compound; symmetry; system; theory; remark; result
wurtzite gallium(III) nitride; -; migration of the Ag interstitial, path: the lowest for long-range travel within one plane, charge +1; r2SCAN; "a rival form or path lies close; not checked against measurements"; "volume of migration, defined as +∂E_m/∂p 0.2 Å^3; rate of change of the diffusion barrier with equibiaxial tensile strain in the (001) plane -57 meV/%; smallest signed change in migration barrier per unit tensile strain over all orientations, uniaxial stress along [100] -25 meV/%; highest change in migration barrier per unit tensile strain over all orientations, uniaxial stress along [100] -8 meV/%"
hcp ruthenium metal; P6₃/mmc, hexagonal; V_Ru-mediated Mg_Ru diffusion, path: the lowest for long-range travel; PBEsol; "a rival form or path lies close; this method missed its lab check"; "volume of migration, defined as +∂E_m/∂p 1.5 Å^3; rate of change of the diffusion barrier with equibiaxial tensile strain in the (001) plane -67 meV/%; smallest signed change in migration barrier per unit tensile strain over all orientations, uniaxial stress along [100] -55 meV/%; highest change in migration barrier per unit tensile strain over all orientations, uniaxial stress along [100] 36 meV/%"
beta-gallium(III) oxide; C2/m, monoclinic; migration of the Fe interstitial, path: the lowest for long-range travel along one line, charge +3; PBEsol; "a rival form or path lies close; not checked against measurements"; volume of migration, defined as +∂E_m/∂p -1.1 Å^3
cubic diamond (carbon); -; migration of the Ge interstitial, path: the lowest for long-range travel, charge +2; r2SCAN; "a rival form or path lies close; this method missed its lab check"; "volume of migration, defined as +∂E_m/∂p -0.6 Å^3; minimum ∂E_m/∂ε_biax over orientations, (001) plane, tensile strain positive 9 meV/%; strain derivative of the migration barrier for biaxial strain in the (001) plane (tensile positive), maximum over orientations 67 meV/%; smallest signed change in migration barrier per unit tensile strain over all orientations, uniaxial stress along [110] -356 meV/%; highest change in migration barrier per unit tensile strain over all orientations, uniaxial stress along [110] 372 meV/%"